Computed values

HSE gives Ce on Si's site in β-Si3N4 [P63/m] a displacement of the Ce atom from the lattice site (charge -1) of 2.18 Å.